Simulation summary

Crystal; Case; Functional; Remark; Result
Mo(110) (clean surface); "reaction Hf(NMe2)4 → C8H23HfN4* + H* (by C-H scission; Hf(NMe2)4 = tetrakis(dimethylamido)hafnium) at a full inhibitor layer of butanethiol (bound by BuSH → C4H9S* + ½ H2; 5.9 per nm²), less one molecule per cell,, lateral cell area: 1.54 nm²"; r²SCAN+rVV10; "not checked against measurements; a product has no bond to the surface, and might desorb"; ΔE, separated reactants → adsorbed products 0.23 eV
reaction RuO(Cp)* → Ru(Cp)* + O* on Ru(0001); -; r²SCAN+rVV10//rev-vdW-DF2; this method puts whole depositions too far uphill; Δ_rE for separately adsorbed species -0.71 eV